Task: estimate the r²SCAN result for an O atom (bonded to 1 In and 2 Ga at 1.84 to 2.12 Å) in amorphous InGaZnO4 cooled from the melt at 270 K/ps (defect-free, quenched sample 3) (remark: such values missed their lab check; a learned potential made the glass).
Answer: ¹⁷O quadrupole coupling constant (C_Q) 5.12 MHz and asymmetry parameter η of the electric field gradient tensor 0.60